DFT results

Cr2FeLiMgNbO8(001) slab [C2/m] | RPBE | adsorption energy of whole CO2 in RPBE: -0.68 eV
CoGa16Ir14 [Fm-3m] | r2SCAN | shear modulus: 82 GPa | Young's modulus: 219 GPa
BaGeMg3N4 [P-1] | HSE06 | computed band gap: 3.6 eV
B24Ba3La [Im-3m], hydrogen in an interstitial position | r2SCAN | binding energy of one added H atom: -1.55 eV | volume that one added H atom takes up: 1.7 Å³ | change of the cell's net moment with one H atom added: 0.00 μB
HgCd2F6 [P3112] | r²SCAN+rVV10 | volume: 13 Å³/atom
garnet Li3O12Te2Y3 | r2SCAN | volume: 12 Å³/atom
ordered BaHf0.5Zr0.5O3 [Fm-3m], neutral oxygen vacancy | r2SCAN | change of the net moment by a vacancy: 0.00 μB
Si2O3Cl2 [R-3], temperature: 300, carriers: electrons, doping: 19 | r2SCAN | mobility of electrons at 300 K by AMSET along the second-best axis: 89 cm²/(V s) | share of polar phonons in the pure crystal's scattering of electrons at 300 K: 98 % | rate at which polar phonons scatter electrons in the pure crystal at 300 K: 34.0 per ps | mobility with 10¹⁹ electrons per cm³ at 300 K by AMSET: 35 cm²/(V s) | conductivity with 10¹⁹ electrons per cm³ at 300 K by AMSET: 56 S/cm | peak power factor with electrons at 300 K by AMSET along the best axis: 3.0 μW/(cm K²)